Simulation summary

Q: What does transition-state theory on ωB97M(2)//PBE0-D3(BJ) give for the gas-phase reaction SiEtF3 → SiHF3 + C2H4 (remark: not checked against measurements)?
A: The log10 of the high-pressure-limit unimolecular rate constant k∞ in s⁻¹ at 200 °C is -27.8, the log10 of the high-pressure-limit unimolecular rate constant k∞ in s⁻¹ at 300 °C is -20.7 and the log10 of the high-pressure-limit unimolecular rate constant k∞ in s⁻¹ at 400 °C is -15.7.